Calculated properties

r²SCAN predicts that AlVMoO7 (Pnma, orthorhombic) has a hole effective mass along [010] of 2.3 m0, a hole effective mass along the c axis of 5.9 m0 and a hole eff. mass (a direction) of 15 m0.